DFT results

Within hybrid DFT (HSE06), KMg₂PTe in #12 is found to have a computed min. direct gap of 2.80 eV.
Ac₂CoO₄ in #139 was studied in DFT (r2SCAN), where its B0 equals 125 GPa.
Cu₃O₂(O₂) in #14 was studied in r2SCAN+U+rVV10, where its net magnetic moment μ equals 0.00 μB/atom.
the KSrSc₆Au₈Ge₈(0001) surface in #156 was studied in DFT (r2SCAN), where its E_surf equals 0.46 J/m².
Within hybrid DFT (HSE06), Na4Pb2Si3O12 in R-3c is found to have a computed band-gap energy of 3.29 eV.
HfGe₂ in #180 was studied in hybrid DFT (HSE06), where its computed band-gap energy equals 0.00 eV. When HfGe2 (Cmcm) is measured, the band gap is 0 eV (a metal, no gap).
The (0001) surface of NaPt8 in P-3m1 was studied in DFT (PBEsol), where its E_surf equals 1.17 J/m².
Within HSE06+D3, LaBiO4 in P2/c is found to have an average volume per atom of 14.3 Å^3/atom.
Ca6HfO8 in Fm-3m (ion: Cu, by: interstitial, directions: 1) was studied in a learned potential (on structures that it relaxed and DFT didn't), where its MLFF-predicted migration energy Em of Cu_i along the easiest route equals 3.70 eV.
Au8RuSb7F48 in P-1 was studied in r2SCAN+rVV10, where its crystal density equals 6.04 g/cc, its E_hull (compound itself excluded from the hull) equals 60 meV atom⁻¹ and its energy of cohesion equals 3.48 eV atom⁻¹.
FeW₄(N₃)₂₃NBr in #1 was studied in r2SCAN+rVV10, where its B0 equals 11 GPa.
Within a learned potential, Ni₅Si₃ in #55 is found to have an energy difference E(lowest other structure found) − E(crystal) with both relaxed by an ML potential instead of DFT of -18 meV atom⁻¹.
LaMo₂SbO₉ in #15 was studied in DFT (r2SCAN), where its shear modulus μ equals 20 GPa and its E equals 52 GPa.
AgCd2AlO4 in I-4 was studied in DFT (r2SCAN), where its shear modulus μ equals 17 GPa and its E equals 47 GPa.
Within DFT (PBEsol), Sc₃RuC₄ in #71 is found to have a shear modulus μ of 121 GPa and an E of 301 GPa.
Within DFT (r2SCAN), the ScCuSb(110) surface in #216 is found to have a workfunction of 4.17 eV.